Computed values

Cd3ZnS3Te [R3m], (11-20) facet, 12.4 Å film; DFT-r2SCAN; E_vac − E_VBM: 6.1 eV
ordered AlP0.75As0.25 [P-4m2], Ga on the Al site (next to 4 P), 1 in 16; HISS; calculated widest band gap in the vicinity of the Fermi level: 2.374 eV; calculated HOMO-LUMO energy gap ΔE_HL: 2.374 eV
In-Sn compound InSn [Pmmn], (001) facet, 6.7 Å film; DFT-PBEsol; DOS within ~0.2 eV of E_F: 0.385 states/eV per atom
BaSrSn2O4 [Pmm2]; DFT-r2SCAN; formation enthalpy: -2.1 eV per atom
ordered GaSe0.5S0.5 [R3m], Cl on the Se site, 1 in 7; DFT (LDA) (remark: doubtful: it includes the strain energy of another functional's geometry); substitution energy: 0.6 eV
lead cadmium telluride Pb2CdTe3 [P-3m1]; DFT-HSE06; average volume per atom: 32 Å³/atom
lanthanum tin oxide La5Sn2O12 [C2/m], Tl on the Sn site, 1 in 4; DFT-r2SCAN; lattice constant a: 13.09 angstrom; cell length b: 6.268 angstrom; c: 7.775 angstrom; mean dopant-site bond length (CN = 6): 2.214 angstrom; change in average atomic volume: 0.992 %
Cu2HgSiS3Se [Cm], (010) facet, 7.8 Å film; DFT-r2SCAN; E_vac − E_VBM: 5.9 eV
La2Pd2PAsO2 [P4mm], Sn on the As site, 1 in 4; DFT-r2SCAN; lattice constant a: 4.193 angstrom; c: 8.496 angstrom; mean dopant-site bond length (CN = 4): 2.681 angstrom; change in average atomic volume: 1.799 %
magnesium zinc telluride MgZn2Te3 [Cc], Se on the Te site (site 3 of 3), 1 in 18; PBE0; calculated widest band gap in the vicinity of the Fermi level: 3.080 eV; calculated HOMO-LUMO energy gap ΔE_HL: 3.080 eV
barium nickel gold phosphide BaNiAuP [P4/nmm], (100) facet, 7.7 Å film; MVS; DOS within ~0.2 eV of E_F: 0.708 states/eV per atom
ordered GaTe0.5S0.5, neutral vacancy on the Ga sublattice (next to 1 Ga, 2 S and 1 Te) in a sheet, 32-atom cell, from the pure elements; r²SCAN+D3(BJ)-ATM; formation energy: 2.1 eV
barium calcium fluoride Ba2CaF6 [Immm]; PET-MAD-S 1.6 (machine-learned potential); G_VRH: 25.68 GPa; Young's modulus E in the Hill approximation: 68.30 GPa; ν (Hill average): 0.330; longitudinal wave speed c_L in a polycrystal: 4.736 km/s; polycrystalline transverse sound velocity: 2.386 km/s; θ_D^el: 306.6 K
Pd4In3Al [P4/mmm], (110) surface, 8.9 Å film; DFT-r2SCAN; DOS within ~0.2 eV of E_F: 0.374 states/eV per atom
Ca-Sc-Pd compound CaSc4Pd5 [P4/mmm]; PET-MAD-S 1.6 (machine-learned potential); G_VRH: 34.79 GPa; Young's modulus E in the Hill approximation: 91.97 GPa; elastic stiffness constant C11: 130.9 GPa; elastic stiffness constant C12: 65.76 GPa; elastic stiffness constant C13: 60.01 GPa; elastic stiffness constant C33: 141.1 GPa
Ti-W-Al compound Ti2WAl [P4/mmm], Zn on the Al site, 1 in 8; DFT-r2SCAN; lattice constant a: 3.244 angstrom; c: 6.105 angstrom; mean dopant-site bond length (CN = 14): 2.959 angstrom; change in average atomic volume: -0.224 %